| Compound | Space group | Method | Result |
|---|---|---|---|
| Nb3AsP6O24 | R3 | r²SCAN | formation enthalpy -2.44 eV/atom |
| Mg5MnAu6 | Immm | r²SCAN | DOS at the Fermi level 0.29 per eV per atom |
| CuSnIrS4 | Imma | r²SCAN | electric field gradient (EFG) V_zz at copper nuclei 0.74 ×10²¹ V/m²; η of the EFG at Cu 0.36; abs(C_Q) for Cu 3.92 MHz; highest pure quadrupole resonance frequency of copper 2.00 MHz; electric field gradient (EFG) V_zz at tin nuclei -6.37 ×10²¹ V/m²; η of the EFG at Sn 0.52 |
| FePt2Be | P4/mmm | r²SCAN | volume magnetization μ_0M 0.83 T; Fermi-level spin polarization -32 % |
| CaY2InN | P4/mmm | r²SCAN | mean Ca Bader volume 13.8 Å^3; mean Y Bader volume 17.6 Å^3; mean In Bader volume 46.8 Å^3; mean N Bader volume 17.1 Å^3 |
| Sc5Mg2Co2Pd | P4/mbm | r²SCAN | d_NN(Sc–Co) 2.52 Å; d_NN(Sc–Pd) 2.86 Å; d_NN(Mg–Co) 2.97 Å |
| KNd(SO4)2·H2O | P21/c | r²SCAN | elastic tensor component C46 7.3 GPa |
| Ba2Se3 | I4_1md | r2SCAN+rVV10 | elastic tensor component C11 66.2 GPa; elastic tensor component C12 6.0 GPa; elastic tensor component C13 26.7 GPa; elastic tensor component C33 75.5 GPa; elastic tensor component C44 13.7 GPa; elastic tensor component C66 14.0 GPa |
| BaSr2RhO5 | Immm | r2SCAN shifted to the HSE06 gap | photon energy at which the direct absorption coefficient reaches 10 μm⁻¹ 1.76 eV; limiting efficiency of a 0.5-micrometre-thick solar cell based on the direct absorption spectrum 25.2 % |
| LaYPd4Ga2 | P-6m2 | r²SCAN | reflectivity at 450 nm 38 %; reflectivity at 550 nm 34 %; reflectivity at 633 nm 61 %; reflectivity at 650 nm 64 % |
| Rb2AmO4 | I4/mmm | r²SCAN | E_coh per atom 4.29 eV/atom; crystallographic density D_x 6.10 g/cm³; formation enthalpy with spin-orbit coupling -2.233 eV/atom |
| Au6Zn2In | C2/m | r²SCAN | reflectivity at 450 nm 67 %; reflectivity at 550 nm 69 %; reflectivity at 633 nm 73 %; reflectivity at 650 nm 74 % |